Calculated properties

Fe3GaSi2 (space group P2_12_12_1, orthorhombic) / r²SCAN / shear modulus μ 107 GPa / Young's modulus 266 GPa
Li2C2O4 (space group P21/c), (10-2) surface / r²SCAN / E_vac − E_VBM 6.85 eV
CsSrP (space group P4/nmm, tetragonal) / r²SCAN / bulk modulus B_0 21 GPa
CdC6H6O6N2·5H2O (space group C2/c) / G₀W₀@r²SCAN (with r²SCAN's spin-orbit coupling added) / theoretical G0W0+SOC direct band gap 7.23 eV / theoretical difference between the direct and fundamental band gaps (G0W0+SOC) 0.00 eV
InSb3Se6 (space group P21/m) / r²SCAN+rVV10 / density 5.73 g/cm^3 / formation energy ΔE_cp relative to the most competing phases 11 meV/atom / crystal binding energy relative to isolated atoms 3.09 eV atom⁻¹
ZnGaSbTe (space group Pmn21), elements: metals / r²SCAN+rVV10 / lowest energy change on exchanging the positions of two dissimilar atoms 0.50 eV
PdInSb (space group P4_2/mmc, tetragonal), (100)-oriented surface / r²SCAN / specific surface energy 0.59 J m⁻²
La3BiS6 (space group R-3, rhombohedral), neutral bismuth vacancy (V_Bi), Bi-rich growth conditions / r²SCAN / formation energy 4.25 eV